Computed values

Formula & System & Theory & Remark & ²⁷Al isotropic hyperfine coupling constant [MHz] & ²⁷Al anisotropic hyperfine constant b (A∥ = a + 2b) [MHz] \\
\hline
α-Al$_2$O$_3$ & Tc incorporated on the Al sublattice (TcAl), charge +3, spin 1/2, about C1 symmetry, nucleus: Al with 6 O at 1.81 to 2.08 Å, 3.61 Å from the atom with the most spin & DD-PBE0 on HSE06 geometries & the isotropic part lacks core polarization & 4.17 & 1.19 \\